## bare (10-10) face of GaN, surface Ga atom (bonded to 3 N, and to C of the adsorbate; level with the adsorbate-free surface's top heavy atom; one of 2 alike) beside intact adsorbed MgCp2, adsorbed at an areal density of 1.01/nm²
r²SCAN ΔSCF on r²SCAN+rVV10 geometries results
remark: its lab check passed, but had no case like this; partly dissociated, with a bond stretched by over 18%; its calibration, in a metal, may not carry over
Ga 2p3/2 core ionization energy (relative to the vacuum level of the surface with no adsorbate, calibrated using one experimental peak): 1121.72 eV